Calculated properties

| Crystal | Symmetry | Case | Functional | Remark | Result |
|---|---|---|---|---|---|
| ZnCs4P2 | R-3m | (0001)-plane biaxial strain: -1.6% | SevenNet-l3i5+D3(BJ) (machine-learned potential) | - | energy relative to the unstrained structure 1.734 meV/atom; avg. in-plane stress (+ = tension) -0.410 GPa |
| CoMoVTi | F-43m | - | optB88-vdW | - | mean atomic volume 13.6 Å3/atom |
| Zn2Mg2Se3Te | R3m | - | r²SCAN | - | mean atomic volume 26.0 Å3/atom |
| CuV2ZrN | P4/mmm | - | PBEsol+DMFT | - | highest long-lived on-site d-electron moment in the paramagnetic (PM) phase 0.483 Bohr magnetons; maximum short-time (τ = 0) d-shell moment 1.942 Bohr magnetons; quasiparticle mass renormalisation 1.498 |
| A15 niobium-germanium | - | +3% axial strain along [001] at fixed cross-section | HSE06 | - | density of states N(E) averaged over approximately E_F ± 0.2 eV 0.869 states/eV per atom |
| Pd4Se | P-421c | under uniaxial strain of +1.2% in the [001] direction | r²SCAN | - | density of states N(E) averaged over approximately E_F ± 0.2 eV 0.460 states/eV per atom; energy relative to the unstrained structure 0.542 meV/atom; σ (uniaxial, tension positive) 0.875 GPa |
| K3BO3 | P63/m | at the lattice parameters of Tl3BO3 | r2SCAN+D3(BJ)-ATM | - | calculated energy band gap 1.52 eV |
| RbBrF2 | P63/mmc | +1.5% shear strain between [0001] and [1-100] | HSE06 | - | calculated energy band gap 4.63 eV |
| ZnAg2O2 | Ibam | - | PBEsol | doubtful | hole effective mass (harmonic mean over directions) 0.720 m₀ |
| InAl3Te4 | Pm-3m | - | HSE06 | - | mean atomic volume 26.0 Å3/atom |
| SnIn2Au2Sb | R3m | - | PBEsol | - | lowest zone-centre optic mode frequency (negative when imaginary) 32.02 cm^-1 |
| Sr2PbO4-type cadmium stannate | - | (100) biaxial strain, ε_∥ = +2.4%, ε_⊥ = 0 | DD-r2SCANH | - | calculated min. direct gap 2.591 eV |
| Zn3BeO4 | I-42m | under 5 GPa | DD-PBE0 | - | calculated energy band gap 4.26 eV |
| CaSc2Pd3 | P4/mmm | - | HSE06 | - | density of states N(E) averaged over approximately E_F ± 0.2 eV 0.490 states/eV per atom |
| SrPd | R-3m | on the lattice of SrCu | PET-MAD-S 1.6 (machine-learned potential) | without LO-TO splitting | top zone-centre optical mode 256 cm^-1 |
| Al2GaP3 | Imm2 | (001)-plane biaxial strain: +1% | HSE06 | - | calculated energy band gap 2.17 eV |
| Zn2PdMo | P4/mmm | - | PET-OMat-S (machine-learned potential) | - | formation energy per atom -0.16 eV/atom |
| Al2PdF6 | Fm-3m | - | mBJ | - | hole effective mass (harmonic mean over directions) 2.102 m₀ |
| PtPdNa2P2S8 | Fmmm | - | PBEsol | - | formation energy per atom -0.59 eV/atom |
| TiZrGe | P4/nmm | - | LDA | - | mean atomic volume 17.1 Å3/atom |
| Al5As4Sb | R3m | - | GW (G0W0@PBE) | - | calculated min. direct gap 1.740 eV |
| BaSrBeAs2 | Cmc21 | - | PET-OMat-S (machine-learned potential) | - | mean atomic volume 29.3 Å3/atom |
| GaAsS4 | I-4 | - | LDA | doubtful: it relaxed to a cell whose proportions differ from the given one's by over 8% | formation energy per atom -0.36 eV/atom |
| MgMnNi4Au2N2 | I4/mmm | -2% biaxial strain in the (100) plane | HSE03 | not the ground state | density of states N(E) averaged over approximately E_F ± 0.2 eV 0.159 states/eV per atom; spin polarization near E_F -19.07 %; maximum site-projected spin moment 3.428 Bohr magnetons |